Computed values

[PBEsol] Hf-W-Ga compound Hf2WGa2 (space group P4/mbm, no. 127): V/N = 17.3 Å3/atom
[PBEsol] MgCdZn2S4 (space group I-42m): formation energy per atom = -0.90 eV atom⁻¹
[r2SCAN] Hf2Ni3 (space group Cmce): calculated density = 11.95 g/cm^3, average nearest-neighbor distance ⟨d_NN⟩ = 2.436 Å, length of lattice vector a = 4.930 Å, b-axis lattice constant = 8.474 Å, unit-cell edge length c = 7.092 Å, mean bond length at the Hf site for 15-fold coordination = 2.951 Å
[r2SCAN] L12 TmAl3, (111) slab, 4.8 Å thick film (remark: doubtful): work function = 3.27 eV
[r2SCAN] Ge2 Ir1 Ni2 Si1 (space group P4mm, no. 99): V/N = 13.7 Å3/atom
[HSE06] potassium titanium sulfide (KTiS2) (space group R3m, no. 160), (11-20) slab, 3.5 Å thick film (remark: doubtful: it includes the strain energy of another functional's geometry): γ_surf = 0.18 J/m²
[r2SCAN] scandium aluminum nitride (ScAl5N6) (space group P31m, no. 157), Va_{Al}^{0} center (site 1 of 2), 36-atom supercell, elemental reference states: formation enthalpy = 9.29 eV
[PBEsol] Ir4Zn5 (space group I4/mmm), (110) surface, 5.6 Å film: work function = 5.33 eV
[PBEsol] Fe-Ir-Ni compound Fe2Ir9Ni (space group P4/mmm, no. 123), Pd_{Ni} center, 1 out of 4 (remark: doubtful: the cells may be in different spin or electronic states, so their differences needn't come from the stated change): total magnetization of the cell = 5.08 μB
[PET-OMAD-S (machine-learned potential)] Mg2 S1 Se1 (space group Pmmn, no. 59): formation energy per atom = -1.37 eV atom⁻¹
[LDA] Mn1 Na2 O7 P2 (space group P-1, no. 2): highest spin magnetic moment among all atomic sites = 4.820 μB
[PBEsol] rock-salt TiC, Si_{C} center, 1 out of 27: mean density of states in a window of roughly ±0.4 eV centred on E_F = 0.175 states/eV per atom
[PBEsol] Mg-La-Al compound Mg3LaAl8 (space group P3, no. 143), Va_{Al}^{0} center (site 1 of 4), 36-atom supercell, elemental reference states: formation enthalpy = 0.67 eV
[r2SCAN+rVV10] Sc3CoAl3Sn2 (space group P-62m), (10-10) surface, 6.0 Å film: mean density of states in a window of roughly ±0.2 eV centred on E_F = 0.628 states/eV per atom
[SOGGA11] S7 Se1 Ti2 Zr2 (space group Cm, no. 8) (remark: doubtful: it includes the strain energy of another functional's geometry): formation energy referenced to the P2/m phases of ZrTiSe4 and ZrTiS4 = -6.302 meV/atom
[r2SCAN] cadmium tantalum niobium oxide (CdTaNbO6) (space group Cm, no. 8): calculated band gap = 3.91 eV
[PET-OMat-S+D3(BJ) (machine-learned potential)] S1 Se4 Te1 W3 (space group Cm, no. 8): shear modulus (VRH average) = 33.36 GPa, Hill-averaged Young's modulus = 83.54 GPa, maximum zone-centre phonon frequency ω_max of the modelled cell = 388.9 1/cm, formation energy referenced to the Cm phases of W3Se5Te and W3S5Te = -2.472 meV/atom, Poisson's ratio (Voigt–Reuss–Hill average) = 0.252
[SevenNet-0 (machine-learned potential)] La-Fe-Al compound LaFe5Al7 (space group C2, no. 5), Pb_{Al} center (next to 7 Al, 6 Fe and 1 La), 1 out of 14: substitution energy = 1.45 eV
[r2SCAN] hR24-WB3, (10-10) slab, 6.0 Å thick film: work function = 5.38 eV
[HSE06] Mg5ZnIn2 (space group C2/m), neutral In vacancy, 32-atom cell: mean density of states in a window of roughly ±0.4 eV centred on E_F = 0.356 states/eV per atom
[PBEsol] Ca-Mg-Rh compound CaMg2Rh (space group Pnma, no. 62): formation energy per atom = -0.35 eV atom⁻¹
[GFN1-xTB (tight binding)] 1T-NbS2 (space group P-3m1), Se substituting for S, 1 in 18 (remark: doubtful: it relaxed to a cell whose proportions differ from the given one's by over 8%): mean density of states in a window of roughly ±0.4 eV centred on E_F = 0.906 states/eV per atom
[r2SCAN] CaYPd5Si2 (space group P4/mmm), neutral Si vacancy, 36-atom cell: mean density of states in a window of roughly ±0.4 eV centred on E_F = 0.429 states/eV per atom
[r2SCAN] Cd1 S1 Se4 Zn4 (space group I-4m2, no. 119), (100) slab, 4.0 Å thick film: E_vac − E_VBM = 5.81 eV